{"compound": "Si(100)-(2×1), with one H on each dimer atom", "system": "etch step (*Si)2(*SiH)SnF + HF(g) → (*Si)2SnF2 + *SiH2 (HF breaking the Sn-Si dimer bond; Sn in place of the reacting Si atom), 1.18 nm² cell", "method": "HSE06-D3(BJ)//r2SCAN+rVV10", "remark": "its k-points omit Γ, so the gap may be too wide", "calculated initial thin-slab band gap including surface states [eV]": 2.04, "E_HOMO − E_vac of the slab before reaction [eV]": -5.84, "position of the slab's lowest empty level prior to reaction, with the vacuum level set to zero [eV]": -3.80, "calculated band gap of the thin slab at the transition state, including surface states [eV]": 2.07, "calculated HOMO–LUMO gap of the thin slab with the reaction products adsorbed, including surface states [eV]": 2.08}
{"compound": "α-cristobalite SiO2(101) with 4.9 single silanols per nm²", "system": "etch step (*O)3Ti(OH) + HCl(g) → (*O)3TiCl + H2O(g) (HCl replacing OH; Ti in place of the reacting Si atom), 1.63 nm² cell", "method": "r2SCAN+rVV10", "remark": "the saddle covers only a later part of the step", "calculated band gap of the thin slab at the transition state, including surface states [eV]": 4.30}
{"compound": "(0001)-oriented β-Si₃N₄ covered by NH₂ and NH species at respective areal densities of 6.0 and 6.0 per nm²", "system": "etch step (*N)2(*NH)Si(SH) + H2O(g) → (*N)2Si(OH)(SH)···*NH2 (H2O adding across the Si-N back bond (to *NH)), 1.50 nm² surface cell", "method": "r2SCAN+rVV10", "calculated initial thin-slab band gap including surface states [eV]": 3.91, "calculated band gap of the thin slab at the transition state, including surface states [eV]": 3.95, "calculated HOMO–LUMO gap of the thin slab with the reaction products adsorbed, including surface states [eV]": 3.94}